DFT results

Task: estimate the DD-PBE0 on HSE06 geometries result for the O vacancy adjacent to Hf-site Y in m-HfO<sub>2</sub> (charge 0, spin 1/2, on the O site with 3 Hf at a mean 2.08 Å, about C1 symmetry, nucleus: Hf with 7 O at 2.04 to 2.25 Å, 3.38 Å from the atom with the most spin) (remark: hardly checked against measurements for such a metal; the orbital term is left out, and may be large; the isotropic part lacks core polarization).
Answer: isotropic ¹⁷⁷Hf hyperfine coupling a 16.3 MHz and axial ¹⁷⁷Hf hyperfine coupling b (A∥ = a + 2b) 0.45 MHz